Calculated properties

OSb3Y4 [P4/nmm, no. 129] was studied in PBEsol, where its volume equals 25.0 A^3/atom.
Within r2SCAN, MgNiIr5CdB2 [P42/mnm] is found to have a volume of 12.9 A^3/atom.
Within r2SCAN, LaO14P5 [P21/c, no. 14] is found to have a volume of 13.3 A^3/atom.
Ga20MnO48Y11 [C2, no. 5] was studied in r2SCANh, where its volume equals 11.4 A^3/atom.
Within PBEsol, B16Hg2PbTi10 [P3m1, no. 156] is found to have a volume of 10.4 A^3/atom.
O2Sb5Tl13 [P2/c, no. 13] was studied in r2SCAN+rVV10, where its volume equals 27.9 A^3/atom.
HfN4Zr2 [I-42d, no. 122] was studied in r2SCAN, where its volume equals 11.0 A^3/atom.
Within r2SCAN, AlBeN4PZn [P21/c, no. 14] is found to have a volume of 9.5 A^3/atom.
Within r2SCAN+U, HfMg2O6Ti [Ibca, no. 73] is found to have a volume of 11.0 A^3/atom.
Mo8NiP3 [P1] was studied in r2SCAN, where its volume equals 14.1 A^3/atom.
GeNi3Si5 [P-3m1, no. 164] was studied in r2SCAN, where its volume equals 13.4 A^3/atom.
Ba13O48Ta16 [P-6m2, no. 187] was studied in r2SCAN, where its volume equals 15.1 A^3/atom.
H2Lu2O6Sc2Se [R-3m, no. 166] was studied in vdW-DF-cx, where its volume equals 12.1 A^3/atom.
Ba3GeO [P42/nmc, no. 137] was studied in r2SCAN+rVV10, where its volume equals 30.5 A^3/atom.
Within r2SCAN, B12Nb11V [Pm, no. 6] is found to have a volume of 11.3 A^3/atom.
Within r2SCAN, Al2BaCu3 [Cmmm, no. 65] is found to have a volume of 18.5 A^3/atom.